reactant complex of the gas-phase abstraction Ni(dmap)2 + H → Ni(CH3N(CH3)CH2CH(CH2)O)(dmap) + H2, doublet; dmap: 1-dimethylamino-2-propoxide
functional: ωB97M-V//ωB97X-D3(BJ)
remark: not checked against measurements
relative enthalpy ΔH at 298 K (isolated reactants taken as zero): -77.0 kJ mol⁻¹